compound  symmetry  method  E_f [eV/atom]
Ta₄SiC₃  P6₃/mmc, No. 194  DFT (r2SCAN)  -0.62
K₂BaNi₂TeO₉  P6₃/mmc, No. 194  r2SCAN+U  -1.51
In₂Sn₄Te  P3̄m1, No. 164  DFT (r2SCAN)  -0.07
CsRh₈Al₆Te₂  P4/mmm, No. 123  DFT (r2SCAN)  -1.00